DFT results

| Compound | Space group | Method | Electron band mass [m0] |
|---|---|---|---|
| C12H19N3O4 | #7 | r²SCAN+rVV10 | 14.00 |
| ordered Cd0.5Zn0.5O | #7 | r2SCAN meta-GGA | 0.16 |
| potassium strontium carbonate fluoride (KSr(CO3)F) | #187 | r2SCAN meta-GGA | 0.62 |
| VAgTl2Cl6 | #12 | r²SCAN+U+rVV10 | 9.80 |
| CeTl2S3 | #12 | r²SCAN+rVV10 | 38.00 |
| HfLa2N2S2 | #139 | r2SCAN meta-GGA | 0.47 |
| SrAu2S4O16 | #12 | r2SCAN meta-GGA | 20.00 |
| C7H5ClO3 | P21/c | r²SCAN+rVV10 | 5.90 |
| Pt2PdZnO6 | #65 | r2SCAN meta-GGA | 2.80 |
| GaPbSbO6 | #163 | r2SCAN meta-GGA | 0.15 |
| CeCrF5 | C2/c | r²SCAN+U | 14.00 |
| Co3Ca2O8 | #2 | r²SCAN+U | 28.00 |
| Sc2YIO8 | #65 | r2SCAN meta-GGA | 0.81 |
| slaked lime (Ca(OH)2) | #15 | r2SCAN meta-GGA | 0.50 |
| Na8Si7O18 | #166 | r2SCAN meta-GGA | 0.47 |
| Ag5Br2F3 | #12 | r2SCAN meta-GGA | 0.29 |
| CuLaBaTe3 | #62 | r²SCAN+rVV10 | 0.55 |
| Li2UBr6 | C2/m | r²SCAN+U | 12.00 |
| MgSb2O10P2 | #1 | r2SCAN meta-GGA | 0.68 |
| C6H8Cu2I2N2 | #2 | r²SCAN+rVV10 | 16.00 |
| Rb2Ag2HgCl6 | R-3m | r²SCAN+rVV10 | 0.26 |
| Cu2F5 | #2 | r2SCAN meta-GGA | 3.20 |
| ordered FrI0.5Br0.5 | #166 | r²SCAN+rVV10 | 0.33 |
| TlK2As | #11 | r²SCAN+rVV10 | 0.40 |